Task: estimate the vdW-DF2 result for TiI4 adsorbate on the clean (110) surface of molybdenum (adsorbed without dissociation, 0.89/nm²) (remark: partly dissociated, with a bond stretched by over 18%; at best metastable, as a reacted form is lower in r2SCAN+rVV10).
Answer: minimum Ti-Mo distance between adsorbate Ti and surface Mo 2.59 Å